DFT results

Within PBEsol on HSE06 geometries, an interstitial Ni atom in GaN (charge +1, spin 1/2, about Cs symmetry, nucleus: Ga with 4 N at 1.89 to 2.05 Å and 1 Ni at 2.42 Å, 2.42 Å from the atom with the most spin) is found to have a quadrupole coupling eQVzz/h of ⁶⁹Ga of -26.5 MHz and a net spin on the atom (in its Voronoi cell) of -0.002 electrons.